Measurements on TaSbO4 (phase not stated) find a band gap of 3.7 eV (powder). hybrid DFT (HSE06) gives TaSbO4 (Cmc21) a theoretical E_gap of 3.9 eV.